Compound, Space group, Case, Method, Remark, Result
trigonal CoNiCuAl2, #156, "(11-20) face, thickness t = 7.8 Å", r²SCAN, -, average nearest-neighbor distance ⟨dNN⟩ 2.370 Å; film thickness t from the outermost nuclear positions 6.013 Å; closest atom–atom distance 2.301 Å
monoclinic In6Ga2Bi, #12, "(1 0 0) face, thickness t = 9.6 Å", WC, -, vacuum work function 3.9 eV
Ni3Sn-type Ni3In, -, "Au_Ni center, 1/18 substitution", vdW-DF-C09, doubtful, spin polarization ratio near the Fermi energy -9.74 %; total magnetic moment per cell 1.455 μ_B
monoclinic Sn3Ge5S3Te5, #6, "Sb_Te center (site 2 of 5), 20% Sb-doped", r2SCAN+rVV10, -, a-axis length 8.583 Å; cell length b 4.091 Å; c-axis length 11.91 Å; mean dopant-site bond length (CN = 6) 2.924 Å; relative change in mean atomic volume -2.993 %
trigonal InGeGaTe3, #156, -, r²SCAN, -, mean density of states in a window of roughly ±0.4 eV centred on EF 0.366 states/eV per atom
thortveitite-type dicalcium diarsenate, -, "H_O center (site 1 of 3), 1/21 substitution", HSE06, -, a-axis length 7.077 Å; cell length b 9.397 Å; c-axis length 4.948 Å; relative change in mean atomic volume 0.826 %
hexagonal IrB (iridium monoboride), #194, "H_i⁰ center, simulation box of 32 atoms", PBEsol, -, mean density of states in a window of roughly ±0.4 eV centred on EF 0.185 states/eV per atom
tetragonal Nb3VRu4, #123, "v_Nb⁰ center (14-fold site), 32-site supercell, all Δμ = 0 relative to the elemental phases", TM, doubtful: it includes the strain energy of another functional's geometry, E_f 2.4 eV
rhombohedral Pd2CuIn4, #166, -, HSE06, doubtful: it includes the strain energy of another functional's geometry, heat of formation -0.4 eV/atom
rhombohedral ZnGeN2 (zinc germanium dinitride), #160, "(11-20) face, thickness t = 8.0 Å", PET-MAD-S 1.6 (machine-learned potential), -, γ_surf 1.4 J/m2
tetragonal TiRuPtAl, #99, "(1 1 0) face, thickness t = 8.9 Å", r²SCAN, -, vacuum work function 4.6 eV
tetragonal Ti4PtZn, #123, "(1 1 0) face, thickness t = 8.8 Å", PBEsol, -, γ_surf 2.1 J/m2
monoclinic FeTa2S6, #12, "atomically thin sheet, 1 ML", r²SCAN, -, net magnetic moment μ 0.3 μ_B/atom
orthorhombic TaV5W6, #71, "(0 0 1) face, thickness t = 13.0 Å", r²SCAN, -, mean density of states in a window of roughly ±0.2 eV centred on EF 0.862 states/eV per atom
tetragonal ZrAu2, #139, "(1 1 0) face, thickness t = 10.0 Å", PBEsol, -, γ_surf 1.3 J/m2
triclinic In7P2Sb5, #1, "Ge_Sb center (site 5 of 5), 1/10 substitution", LDA, doubtful: it includes the strain energy of another functional's geometry, ΔE_sub 0.7 eV
rhombohedral Bi8Se5Cl, #166, far configuration, HSE06+D3(BJ), -, calculated ε(lowest unoccupied) − ε(highest occupied) 0.000 eV
monoclinic CaIrNi, #12, "V_Ni⁰ center, 36-site supercell, all Δμ = 0 relative to the elemental phases", PBEsol, -, E_f 1.5 eV
tetragonal MnPt4Ni4, #139, -, PBEsol, -, heat of formation -0.1 eV/atom
trigonal MgCdZn2Se4, #156, "Bi_Zn center (site 1 of 2), 1/8 substitution", r²SCAN, -, a-axis length 4.193 Å; c-axis length 13.71 Å; mean dopant-site bond length (CN = 4) 2.894 Å; relative change in mean atomic volume 3.942 %
monoclinic Cd5Zn5S8Se2, #8, "V_S⁰ center (site 4 of 8), simulation box of 40 atoms", B1WC, -, calculated maximum bandgap in the neighbourhood of the Fermi energy 2.397 eV; calculated ε(lowest unoccupied) − ε(highest occupied) 2.397 eV
V2Rh3, Immm, "(001) surface, 20.6 Å film", r2SCAN+SOC, -, vacuum work function 4.2 eV
hexagonal Ca2NI, #194, "V_I⁰ center, 32-site supercell, all Δμ = 0 relative to the elemental phases", LDA, doubtful: it includes the strain energy of another functional's geometry, E_f 4.0 eV
orthorhombic MoSi3C4, #42, -, PBEsol+DMFT, -, largest persistent d-electron local moment in the paramagnet 1.501 μ_B; maximum short-time (τ = 0) d-shell moment 2.153 μ_B